CCSD(T)//ωB97X-D3(BJ) run on gas-phase DEA reaction SiFClBr + e⁻ → SiClBr⁻ + F (remark: not checked against measurements) finished: thermochemical onset at 0 K = 3.32 eV